DFT results

Crystal & Symmetry & System & Method & Remark & Result \\
\hline
ordered Mg$_{0.25}$Cd$_{0.5}$Hg$_{0.25}$S & Pm & - & r2SCAN+D4 & - & volume 24.6 Å³ per atom \\
LaNiGa & P$\bar{6}$m2 & - & PBEsol & without LO-TO splitting & highest optical phonon frequency at Γ 209 cm-1 \\
K2Li4LaAcAs4 & C2/m & +0.5% biaxial strain in the (001) plane & PBEsol & - & lowest zone-centre optic mode frequency (negative when imaginary) 66.43 cm-1 \\
SrCaAuP & F$\bar{4}$3m & - & rSCAN & - & calculated minimum vertical band gap 0.999 eV \\
Mg$_2$SiTe$_2$Se$_2$ & Fmm2 & - & SevenNet-0 (machine-learned potential) & doubtful: it relaxed to a cell whose proportions differ from the given one's by over 8% & Voigt–Reuss–Hill shear modulus 10.30 GPa; modulus of elasticity (Hill average) 27.37 GPa; highest Gamma-point phonon wavenumber of the calculated cell 413.7 cm-1; Mg$_2$SiSe$_4$–Mg$_2$SiTe$_4$ mixing energy (I$\bar{4}$2m endmembers as reference) -6.458 meV atom⁻¹; Hill-averaged Poisson ratio 0.328; polycrystalline P-wave velocity 3.236 km/s \\
α-Si$_3$N$_4$ & P31c & (11$\bar{2}$0)-plane biaxial strain: +4.5%, cell clamped out of plane & GFN1-xTB (tight binding) & - & ΔE vs. the undeformed cell 59.64 meV atom⁻¹; average of the two in-plane principal stresses (tension taken as positive) 16.93 GPa \\
Ta$_5$W$_2$ & R$\bar{3}$m & - & PBEsol & - & lowest zone-centre optic mode frequency (negative when imaginary) 110.0 cm-1; phonon resistivity ρ$_{ph}$ perpendicular to c at T = 300 K 11.44 μΩ·cm; phonon contribution to the c-axis resistivity at 300 K 13.24 μΩ·cm; electron-phonon mass enhancement parameter λ 0.558; electron mean free path (EMFP) at 300 K 6.166 nm \\
Mg$_3$CdZn$_2$O$_6$ & P3m1 & - & LDA & - & conduction-band effective mass 0.28 m_e \\